Computed values

Q: What does r²SCAN molecular dynamics give for one impact of a neutral 50 eV Ar atom on Cl/Si(100)-(2×1) (two Cl per dimer, one on each atom) (incident along the normal, on a line that passes 0.51 Å from Cl 1.9 Å above the top and 0.27 Å from Si at the top, slab at 0 K, depths below the host's highest atom, negative above it) (remark: one trajectory, not a mean)?
A: The gain in potential energy (at 0.8 fs) is -0.01 eV, the gain in potential energy (at 5 fs) is 0.08 eV, the gain in potential energy (at 9.2 fs) is 1.14 eV, the gain in potential energy (at 13.5 fs) is 7.67 eV, the gain in potential energy (at 18.7 fs) is 22.86 eV and the gain in potential energy (at 27.9 fs) is 5.30 eV.